First-principles data

Task: estimate the WC result for Pb substituting for In in SrAu2In (R-3m) (1 in 8) (remark: doubtful: it includes the strain energy of another functional's geometry).
Answer: substitutional energy 0.5 eV

Task: estimate the MACE-MPA-0 (machine-learned potential) result for a Ta(In) center in cubic PtIn2 (Fm-3m) (on 1 of 16 sublattice sites).
Answer: substitutional energy 0.6 eV